| Crystal | Symmetry | Theory | Remark | Cell volume per atom [Å^3/atom] |
|---|---|---|---|---|
| MgCd2STe2 | C2 | r²SCAN | doubtful | 27.8 |